HfZrTiO6 (space group P3m1, No. 156); MACE-MPA-0 (machine-learned potential); volume 10.6 Å³/atom
tetragonal ZrO2, biaxial ε∥ = +2.4%, (001) plane; SevenNet-l3i5 (machine-learned potential); lowest optical phonon at the zone centre (negative if imaginary) -62.70 cm⁻¹
Ni2Pt2GeSi3 (space group Pm, No. 6); GGA-PBE; volume 14.3 Å³/atom
GaAl5P3As3 (space group P3m1, No. 156), biaxial ε∥ = -2%, (0001) plane; r²SCAN+rVV10; hole mass (harmonic mean over directions) 0.329 m_e
NbWAl10 (space group R-3, No. 148), under uniaxial strain of -1% in the [0001] direction; r²SCAN; lattice constant a 4.958 Å; lattice constant c 26.09 Å; density 4.903 g/cm³; mean distance to the nearest neighbour 2.699 Å; shortest distance from Al to its first shell of neighbours 2.693 Å; longest distance from Al to its first shell of neighbours 2.932 Å
ZrOS (space group P-4m2, No. 115); MACE-MPA-0 (machine-learned potential) (remark: without LO-TO splitting); highest zone-center phonon frequency 439 cm-1
HgMnFeO4 (space group Pc); PBE+U; calculated gap between filled and empty bands at the mesh's k-points, which can be wider than the band gap (0 if under 0.1 eV) 0.89 eV
YScAuGa (space group P-43m), +0.8% biaxial strain in the (001) plane; GGA-PBEsol; volume 20.5 Å³/atom